formula; space group; system; theory; remark; formation enthalpy [eV]
ZrSeTe; P3m1; Se_i^{0}, 27-atom supercell, elemental reference states; rSCAN; doubtful: it includes the strain energy of another functional's geometry; 2.59